{"formula": "Bi3Se4", "sg": "R-3m, No. 166", "case": "I atom occupying a Se lattice site (I(Se)) (6-fold site), 1 in 16", "xc": "rMS-RPBEl", "remark": "doubtful: it includes the strain energy of another functional's geometry", "substitution energy [eV]": 1.17}
{"formula": "BaMg2Ga6", "sg": "Immm", "case": "K substituting for Ba, 1 in 4", "xc": "r²SCAN+D3(BJ)-ATM", "substitution energy [eV]": 1.48}
{"formula": "ordered Hf0.5Ti2.5CN2", "sg": "Pmm2, No. 25", "case": "Zr atom occupying a Ti lattice site (Zr(Ti)) (site 5 of 5), 1 in 20", "xc": "DFT (PBEsol)", "substitution energy [eV]": 0.14}
{"formula": "Al2Co", "sg": "P4/mmm, No. 123", "case": "Pb atom occupying an Al lattice site (Pb(Al)), 1 in 16", "xc": "r²SCAN+SOC", "remark": "doubtful: it includes the strain energy of another functional's geometry", "substitution energy [eV]": 2.17}